With DFT-r2SCAN, we obtain for the (11-20) surface of BaGaGe in P63/mmc a γ<sub>surf</sub> of 0.69 J/m^2.